1. H2 adsorbed on Mo(110) already carrying 2.7 CH2CHCH2 adsorbates per square nanometre, 1.12 nm² cell: r²SCAN+rVV10//rev-vdW-DF2 (remark: the same calculation in rev-vdW-DF2 missed its lab check on clean surfaces) adsorption energy (negative if bound) -0.52 eV
2. NiCp2 adsorbed on Ir(111), with a quarter layer of O in fcc hollows (2×2), coverage 0.98 per nm², intact: r²SCAN+rVV10 (remark: not checked against measurements; partly dissociated, with a bond stretched by over 18%) adsorption energy (negative if bound) -1.80 eV
3. AlMe2Cl adsorbed on Si(111), with one CH3 on each top Si atom, coverage 0.87 per nm², intact: CCSD(T)-corrected RPA+rSE//r²SCAN+rVV10 (remark: not checked against measurements; counts from the monomer, though the vapour can be largely dimers) adsorption energy (negative if bound) -0.42 eV
4. GaMe3 adsorbed on amorphous HfO2 with 6.7 OH per nm², coverage 0.84 per nm², intact: RPA@PBEsol//r²SCAN+rVV10 (remark: not checked against measurements; one small patch, and a learned potential made the glass) adsorption energy (negative if bound) -0.95 eV
5. adsorbed H2O on the silicon-terminated (210) surface of HfSi (indexed with b < c < a): RPBE//rev-vdW-DF2 (remark: the same calculation in rev-vdW-DF2 missed its lab check) adsorption energy (negative if bound) -0.60 eV
6. H2O adsorbed on bare monoclinic ZrO2(001), coverage 0.93 per nm², intact: r²SCAN+rVV10 (remark: the surface is metastable, as it has a lower form; at best metastable, as a reacted form is lower in r2SCAN+rVV10) adsorption energy (negative if bound) -1.54 eV
7. AlMe2Cl adsorbed on amorphous SiO2 with 2.1 OSiMe3 and 2.1 OH per nm², coverage 0.69 per nm², intact: rev-vdW-DF2//r²SCAN+rVV10 (remark: not checked against measurements; distant slab atoms move, so it may depend on the cell's size; one small patch, and a learned potential made the glass; counts from the monomer, though the vapour can be largely dimers; the surface is metastable, as it has a lower form) adsorption energy (negative if bound) -1.17 eV
8. MgCp2 adsorbed on Ge(100)-(2×1), with one H on each dimer atom, coverage 0.78 per nm², intact: ωB97M-V//r²SCAN+rVV10 (remark: not checked against measurements) adsorption energy (negative if bound) -0.62 eV
9. SiCl4 adsorbed on Ni/Si-terminated NiSi(010) (axes b < a < c): r²SCAN+rVV10//rev-vdW-DF2 (remark: the same calculation in rev-vdW-DF2 missed its lab check) adsorption energy (negative if bound) -0.46 eV, formation energy (against HCl(g), SiH4(g) and H2(g)) -3.78 eV
10. NO adsorbed on hydroxylated wurtzite ZnO(10-10), with 3.0 terminal OH, 3.0 bridging OH and 3.0 H2O per nm², coverage 0.75 per nm², intact: ωB97M-V//r²SCAN+rVV10 (remark: not checked against measurements) adsorption energy (negative if bound) -0.19 eV
11. aniline adsorbed on TiN(111), with a full layer of O in the places of the next N, coverage 1.08 per nm², intact: r²SCAN+rVV10 (remark: not checked against measurements; an idealized termination; a bond of the surface opens) adsorption energy (negative if bound) -0.92 eV
12. SiI2 adsorbed on Ni-terminated δ-Ni2Si(100) (axes b < a < c): r²SCAN+rVV10//rev-vdW-DF2 (remark: the same calculation in rev-vdW-DF2 missed its lab check; a bond is so stretched that an adsorbate may be little more than its pieces) adsorption energy (negative if bound) -3.99 eV, formation energy (against HI(g), SiH4(g) and H2(g)) -3.81 eV
13. HfCp(NMe2)3 adsorbed on AlN(0001), with NH2 on three in four of the top Al atoms and NH3 on the rest, coverage 1.00 per nm², intact: ωB97M-V//r²SCAN+rVV10 (remark: not checked against measurements; the slab has an unscreened polarization field) adsorption energy (negative if bound) -0.91 eV
14. AlCl3 adsorbed on fluorinated bixbyite In2O3(111) with 3.4 bridging F per nm², coverage 0.56 per nm², intact: RPBE-D3//r²SCAN+rVV10 (remark: not checked against measurements; counts from the monomer, though the vapour can be largely dimers; a bond of the surface opens) adsorption energy (negative if bound) -2.15 eV
15. RuCp2 adsorbed on bare Ta(110), coverage 0.81 per nm², intact: rev-vdW-DF2 (remark: the same calculation in r2SCAN+rVV10 missed its lab check; partly dissociated, with a bond stretched by over 18%) adsorption energy (negative if bound) -3.45 eV
16. AlMe3 adsorbed on amorphous Al2O3 with 7.2 F per nm², coverage 0.90 per nm², intact: RPBE-D3//r²SCAN+rVV10 (remark: not checked against measurements; partly dissociated, with a bond stretched by over 18%; one small patch, and a learned potential made the glass; counts from the monomer, though the vapour can be largely dimers; the surface is metastable, as it has a lower form; at best metastable, as a reacted form is lower in r2SCAN+rVV10; a bond of the surface opens) adsorption energy (negative if bound) -1.32 eV